When a neutral Vac$_{\mathrm{Zn}}$ center (site 2 of 2) in trigonal Mg$_2$CdZnS$_4$ (P3m1, No. 156) (48-atom cell, from the pure elements) is calculated with PET-OMat-S (machine-learned potential), the formation energy is 3.76 eV.